{"compound": "amorphous Si3N4 with 4.3 NH2 and 4.3 NH per nm², carrying the product of N-H* + Ru(dmpd)2 → N-Ru(dmpd)* + Hdmpd", "system": "reaction Ru(dmpd)* + H2 → RuH(dmpd)* + H* (with that H on an atom that held the fragment), lateral cell area: 1.16 nm²", "method": "r2SCAN+rVV10", "remark": "its edge-sharing tetrahedra may be unusually reactive; one patch of a glass that a learned potential made; the precursor's own reaction is doubtful; the slab has a lower form", "d(H–N) of the new bond in the product [angstrom]": 1.02, "d(Ru–H) of the new bond in the product [angstrom]": 1.66}